Simulation summary

Crystal	Case	Functional	Remark	E_seg vs. substitutional solute in bulk Cu (E_seg < 0: segregation favored) [eV]
V segregated at the Σ3 (112)[1-10] symmetric tilt grain boundary in fcc Cu	substituting for Cu on the boundary plane, one solute atom per 0.63 nm²	r2SCAN	this method missed its lab check	0.03